{"compound": "Al on a Hf site at the (011) twin boundary of monoclinic HfO2", "system": "charge -1, one solute atom per 1.13 nm²", "method": "PBEsol", "remark": "not checked against measurements; no finite-size charge correction; the two grains differ in potential", "energy change on moving the solute from a substitutional site in bulk HfO2 to the most stable segregation site [eV]": -1.40}